Calculated properties

- Cu24MgAl7S32 (space group Cm): DFT (r2SCAN) enthalpy of formation -0.62 eV atom⁻¹
- rhombohedral Ba8Pb3Bi4PtO24 (space group R-3): r2SCAN+rVV10 enthalpy of formation -1.99 eV atom⁻¹
- TiNb6V4O14 (space group C2/c): r2SCAN+U enthalpy of formation -2.52 eV atom⁻¹
- tetragonal AgInSiSe4 (space group I-4): r2SCAN+rVV10 enthalpy of formation -0.52 eV atom⁻¹
- monoclinic BaSrTh2V4O12 (space group Pm): r2SCAN+U enthalpy of formation -3.19 eV atom⁻¹
- MnPtAs (space group F-43m): DFT (r2SCAN) enthalpy of formation -0.50 eV atom⁻¹
- monoclinic Ag2Cd2GaAsTe6 (space group Cm): DFT (r2SCAN) enthalpy of formation -0.27 eV atom⁻¹
- Mg36Bi12N11 (space group P4/mmm): DFT (r2SCAN) enthalpy of formation -0.59 eV atom⁻¹
- TiTaC2 (space group P4/mmm): DFT (r2SCAN) enthalpy of formation -0.90 eV atom⁻¹
- VTc2Si (space group P4/mmm): DFT-PBEsol enthalpy of formation -0.47 eV atom⁻¹
- orthorhombic Ra2HfO4 (space group Pbam): hybrid DFT (HSE06) enthalpy of formation -2.92 eV atom⁻¹
- monoclinic GeAs2Te4 (space group C2/m): r2SCAN+rVV10 enthalpy of formation -0.01 eV atom⁻¹
- hexagonal CsBaP (space group P6_3/mmc): r2SCAN+rVV10 enthalpy of formation -0.87 eV atom⁻¹
- monoclinic NaMg5CdInO8 (space group Pm): DFT (r2SCAN) enthalpy of formation -2.33 eV atom⁻¹
- orthorhombic Nb2Ni (space group Fmmm): DFT (r2SCAN) enthalpy of formation -0.10 eV atom⁻¹
- triclinic Cs4Al2O4(O2) (space group P-1): DFT (r2SCAN) enthalpy of formation -2.18 eV atom⁻¹
- Li2Cd3GeTe3Se2S (space group Cm): r2SCAN+rVV10 enthalpy of formation -0.65 eV atom⁻¹
- tetragonal Hf2Ni2AlAs (space group I-42d): DFT (r2SCAN) enthalpy of formation -0.76 eV atom⁻¹
- aragonite (CaCO3): DFT (r2SCAN) enthalpy of formation -2.43 eV atom⁻¹; vs experimental value: formation enthalpy = -1207.1 kJ/mol (aragonite)
- beta-InGaO3: DFT (r2SCAN) enthalpy of formation -1.97 eV atom⁻¹
- hexagonal Li4Al3NbO8 (space group P6_3/mmc): DFT (r2SCAN) enthalpy of formation -2.87 eV atom⁻¹
- tetragonal Sr3NdGe4O12 (space group P4/mmm): r2SCAN+rVV10 enthalpy of formation -2.56 eV atom⁻¹
- cubic Sr2VMoO6 (space group Fm-3m): DFT (r2SCAN) enthalpy of formation -2.87 eV atom⁻¹
- monoclinic InSb2S4Cl (space group C2/m): r2SCAN+rVV10 enthalpy of formation -0.59 eV atom⁻¹
- Sr3Si4As (space group R-3m): r2SCAN+rVV10 enthalpy of formation -0.58 eV atom⁻¹
- tetragonal Rh7Ag2In8 (space group I4/mmm): DFT (r2SCAN) enthalpy of formation -0.42 eV atom⁻¹
- rhombohedral Fe8Co7Ni (space group R3m): DFT (r2SCAN) enthalpy of formation -0.16 eV atom⁻¹
- rhombohedral Sc3TaC2N2 (space group R-3m): DFT (r2SCAN) enthalpy of formation -1.49 eV atom⁻¹
- orthorhombic SO2 (space group Aea2): r2SCAN+rVV10 enthalpy of formation -1.07 eV atom⁻¹
- orthorhombic Co2BeB2 (space group Cmmm): DFT (r2SCAN) enthalpy of formation -0.21 eV atom⁻¹
- orthorhombic BaAg8 (space group Imm2): DFT-PBEsol enthalpy of formation -0.03 eV atom⁻¹
- hexagonal BaIn2As2 (space group P6_3/mmc): HSE06+D3 enthalpy of formation -0.74 eV atom⁻¹